| Compound | Theory | Remark | Result |
|---|---|---|---|
| H-elimination step cyclo[CH(SiH3)CHCHCHCH]* → cyclo[CH(SiH2)CHCHCHCH]* + H* on a NiSi(111) slab with Ni/Si termination | harmonic transition-state theory on r2SCAN+rVV10//rev-vdW-DF2 | the same calculation in rev-vdW-DF2 missed its lab check on barriers; no saddle, as the path falls straight to the products | log10 of the forward rate coefficient in s⁻¹ at 200 °C 9.9; log10 of the forward rate coefficient in s⁻¹ at 300 °C 10.4; log10 of the forward rate coefficient in s⁻¹ at 400 °C 10.8; log10 of the reverse rate constant in s⁻¹ at 300 °C, per site at unit coverages 1.5; log10 of the reactive sticking coefficient at 300 °C 0.0 |
| loss of one CH3CH(CH2)CH3 ligand from Ta(CH3CH(CH2)CH3)I4* to form TaI4* and CH3CH(CH2)CH3* on aluminum-terminated Al3Ta(110) | harmonic transition-state theory on RPBE//rev-vdW-DF2 | - | log10 of the forward rate coefficient in s⁻¹ at 200 °C 11.5; log10 of the forward rate coefficient in s⁻¹ at 300 °C 11.7; log10 of the forward rate coefficient in s⁻¹ at 400 °C 11.9; log10 of the reverse rate constant in s⁻¹ at 300 °C, per site at unit coverages -1.7 |